Calculated properties

tetragonal Cd2SeS (P-4m2); r2SCAN+rVV10; electron effective mass 0.13 m₀
monoclinic Ca2CuTcO6 (P2_1/c); r2SCAN+U; Tc–O nearest-neighbor distance 1.85 Å; Cu–O nearest-neighbor distance 1.94 Å; Ca–O nearest-neighbor distance 2.31 Å